Computed values

- Hf2ZrWNi2Si6 in Cm, no. 8: r²SCAN ⟨d_NN⟩ (Zr site, 10-fold coordination) 2.687 angstrom